Simulation summary

Within r2SCAN+rVV10, Cs$_4$Y$_3$PaS$_8$ [R-3m] is found to have an Y 4d partial density of states at the Fermi level per eV per Y atom of 0.74, a Pa 6d partial density of states at the Fermi level per eV per Pa atom of 0.79, a Pa 5f partial density of states at the Fermi level per eV per Pa atom of 2.64 and a S 3p partial density of states at the Fermi level per eV per S atom of 0.047.